LDA predicts that an IrSc6As2(10-10) slab (P-62m, hexagonal) (12.6 Å slab) has a calculated energy gap of 0.00 eV.

HSE06 predicts that Au6PdMg (I4/mmm, tetragonal) has a calculated energy gap of 0.00 eV.

r2SCAN+SOC gives RhIrLa2Mg4 (Amm2, orthorhombic) a calculated energy gap of 0.00 eV.

v2-sregTM gives Hf4GePN2 (P-6m2, hexagonal) a calculated energy gap of 0.00 eV.

HISS gives a Mg2RaS3(010) slab (Immm, orthorhombic) (10.4 Å slab) a calculated energy gap of 3.69 eV.

PBEsol predicts that Ru2Ni (Cmcm) has a calculated energy gap of 0.00 eV.

r2SCAN predicts that the (010) surface of VNiSi (Pnma) (5.3 Å film) (remark: doubtful) has a calculated energy gap of 0.00 eV.

HISS gives Ca3TaN3 (Cmcm) a calculated energy gap of 1.29 eV.

HSE06 gives ordered GaP0.6Sb0.4 (Imm2, orthorhombic) a calculated energy gap of 0.90 eV.

HSE03+SOC predicts that a ScYO3(10-11) slab (R-3, rhombohedral) (13.6 Å slab) has a calculated energy gap of 4.13 eV. Experiment gives ScYO3 (amorphous) a band gap of 6.0 eV (film).

PBEsol gives the (11-20) surface of KVSe2 (P63/mmc) (5.2 Å film) (remark: doubtful: the gap is so narrow that the bands may be crossed or inverted) a calculated energy gap of 0.14 eV.

HSE06 gives the (010) surface of La2GaAl5 (Amm2) (9.9 Å film) a calculated energy gap of 0.00 eV.

LDA predicts that Zn2AlIr6Nb3Ca3 (F222, orthorhombic) has a calculated energy gap of 0.00 eV.

HSE06 predicts that AlCo2Ge2 (P-3m1, trigonal) has a calculated energy gap of 0.00 eV.

HSE06 gives an IrZrAs(10-10) slab (P-62m, hexagonal) (22.7 Å slab) a calculated energy gap of 0.00 eV.

PBEsol predicts that Cd4S3Se (Cm) has a calculated energy gap of 0.86 eV.